With r2SCAN meta-GGA, we obtain for Ba$_2$PdTeO$_6$ (C2/m) a maximum spin moment within an atomic sphere of 1.21 μ_B.
With r²SCAN+U, we obtain for NaCo2F5 (Cmcm) a C44 of 20.1 GPa, a C55 of 18.9 GPa and a C66 of 20.6 GPa.
With r²SCAN+U+rVV10, we obtain for CsCoRhCl$_6$ (C2) a Cl 3p PDOS per atom integrated over occupied states of 5.5 and a barycentre of the filled part of the Cl 3p band referenced to the valence band edge E$_v$ of -2.64 eV.
With r2SCAN meta-GGA, we obtain for Fe$_4$NiPt$_4$ (I4/mmm) a heat of formation of -0.23 eV/atom.
Calculations on Sc$_{13}$Mg$_2$ (P$\bar{1}$) with r2SCAN meta-GGA yield a magnetic moment per atom of 0.46 Bohr magnetons per atom.
Calculations on Sr8Fe8O23 (I4/mmm) with r²SCAN+U yield a shear modulus G of 88.1 GPa, a Young modulus of 223 GPa, a Poisson's ratio of 0.26, a crystallographic density D$_x$ of 5.47 g/cm^3, an inverse volume compressibility of 156 GPa and a universal anisotropy factor A$_U$ of 0.18.
With r2SCAN meta-GGA, we obtain for LaY$_5$In$_3$ (P6$_3$/mcm) a magnetic moment on the lanthanum atom of 0.47 μ_B and a magnetic moment on the indium atom of -0.05 μ_B.
Calculations on Fe$_3$NiPd$_{12}$ (P4/mmm) with r2SCAN meta-GGA yield an average QTAIM charge of Fe of 0.85 e, an average QTAIM charge of Ni of 0.39 e and an average QTAIM charge of Pd of -0.25 e.
Calculations on KCrP$_2$O$_5$S$_2$ (C2) with r2SCAN meta-GGA yield a valence-band effective DOS at 300 K of 3.4e+20 cm^-3, a separation of the two highest valence bands in the VBM spin channel of 0.05 eV and a ΔE to VB top of opposite spin of 0.78 eV.
With HSE06 hybrid DFT, we obtain for CaAs2P (P-1) a calculated E$_{gap}$ of 0.26 eV.
With r²SCAN+rVV10, we obtain for MgHTe (C2/m) a volume of 25.7 Å^3/atom.
Calculations on NiPt$_2$Zn$_3$ (P$\bar{3}$m1) with r2SCAN meta-GGA yield a g(E$_F$) of 0.38 per eV per atom.
With r2SCAN meta-GGA, we obtain for Cu$_3$AuSn (P2$_1$3) an average QTAIM charge of Cu of 0.04 e, an average QTAIM charge of Au of -0.64 e and an average QTAIM charge of Sn of 0.53 e.
With r2SCAN meta-GGA, we obtain for VCoNi$_{14}$ (Amm2) a net magnetization of 0.63 T and a spin polarization of the density of states at the Fermi level of -68 %.
Calculations on SrPtSbO6 (P312) with r2SCAN meta-GGA yield a Curie point of 141 K, a mean-field ordering temperature of 203 K, a Curie–Weiss temperature of 203 K and a spin-wave bandwidth of 170 meV.
Calculations on Ta$_2$Co$_2$In (P4/mbm) with r2SCAN meta-GGA yield a free-carrier plasma frequency of 2.29 eV, a Fermi velocity v$_F$ (rms) of 3.32 ×10⁵ m/s, a product of resistivity and mean free path of 32.6 ×10⁻¹⁶ Ω m², a ħω_p,min of 1.67 eV, an ω$_p$,max of 3.19 eV and a product of resistivity and electron mean free path along the most favourable axis of 17.3 ×10⁻¹⁶ Ω m².